Task: estimate the r²SCAN result for Al2ZnNiIr2Ta3 [Amm2, #38] (remark: doubtful).
Answer: resistivity ρ at 300 K 162 uOhm cm